Simulation summary

1L-NbOBr₂ in the NbOI₂-type phase, at +4% strain along the halogen-bridged axis with the other axis held, uniform polarization reversal at fixed lattice; DFT-PBEsol (remark: not checked against measurements); switching barrier 8.77 meV per 8-atom cell
an NbOI2-type monolayer of NbOCl2, uniform polarization reversal at fixed lattice; r²SCAN+rVV10 (remark: not checked against measurements); switching barrier 20.62 meV per 8-atom cell